{"compound": "monoclinic Ba2SrSn2Sb4", "space_group": "C2/m", "system": "(010) facet, d_slab = 10.7 Å", "method": "r2SCAN", "surface formation energy [J/m²]": 0.43}
{"compound": "In3GaAl4N8", "space_group": "P-4", "method": "HSE06", "calculated widest band gap in the vicinity of the Fermi level [eV]": 2.883, "calculated HOMO-LUMO gap [eV]": 2.883}
{"compound": "hexagonal Hf2AlB6", "space_group": "P6/mmm", "system": "(10-10) facet, d_slab = 9.2 Å", "method": "HSE06", "electronic density of states near the Fermi level (within about 0.2 eV) [states/eV per atom]": 0.290}
{"compound": "H4MnSOCl2", "space_group": "C2", "method": "r2SCAN+D3(BJ)", "remark": "doubtful", "conduction-band effective mass [m_0]": 2.02}